First-principles data

## O1-NiO2 (P-3m1), Ga substituting for Ni, 1 in 9
rVV10 results
net spin magnetization integrated over the cell: 1 μ_B
highest spin moment of any atom: 0.117 μ_B

## Ni7GaP2 (I4/mmm)
r2SCAN results
unit-cell parameter a: 3.606 Å
unit-cell edge length c: 17.54 Å

## Mn5CuS8 (I-4m2, tetragonal), Cd_Mn (4-fold site), 1 out of 10
optB88-vdW results
DOS within ~0.4 eV of EF: 0.600 states/eV per atom
spin polarisation of the electronic states near the Fermi level: -64.60 %
net spin magnetization integrated over the cell: 13.03 μ_B
highest spin moment of any atom: 3.438 μ_B

## PtMn (P4/mmm), Ir substituting for Pt, 1 in 16
HSE06 results
remark: doubtful: the run may have ended in a false, metastable or unconverged electronic or spin state
DOS within ~0.4 eV of EF: 0.266 states/eV per atom
highest spin moment of any atom: 4.404 μ_B

## Al6MoZr (P4/mmm, tetragonal), O_i^{0}, cell size N_atoms = 32
HSE06 results
DOS within ~0.4 eV of EF: 0.198 states/eV per atom

## Ti6CON (P42nm, tetragonal)
MACE-MPA-0 (machine-learned potential) results
remark: doubtful: the cell and its end members may not have kept one structure
enthalpy of mixing ΔH_mix from the P42/mnm end members Ti6C2N and Ti6O2N: -14.31 meV per atom

## AlCuAg2Se4 (I-4, tetragonal), Co_Cu, 1 out of 4
HSE06 results
remark: doubtful
net spin magnetization integrated over the cell: 2.895 μ_B

## Al2Ga4As3P3 (C2, monoclinic)
PBEsol results
E_f: -0.41 eV per atom